cubic Zr₆Ni₁₆Si₇ (Fm-3m) by r2SCAN → unscreened plasma frequency 1.9 eV, rms Fermi velocity 0.18 ×10⁶ m/s, total density of states at EF (spin up + spin down) 0.52 per eV per atom, λep 0.24, transport e-ph coupling strength (λtr) 0.25, phonon energy ħω where cumulative λtr(ω) reaches λtr/2 24 meV